diamond cubic Si, substitutional scandium dopant, charge 0, spin 1/2, about Cs symmetry, nucleus: Si with 4 Si at 2.35 to 2.36 Å, 3.39 Å from the atom with the most spin, mean of 3 alike by HSE06 hybrid DFT (remark: sensitive to the k-mesh; rough, as it's sensitive to the k-mesh; the isotropic part lacks core polarization) => ²⁹Si principal hyperfine coupling constant (smallest in magnitude) -17.1 MHz, ²⁹Si A-tensor principal component of second-largest magnitude -18.3 MHz, ²⁹Si principal hyperfine coupling constant of largest magnitude -31.2 MHz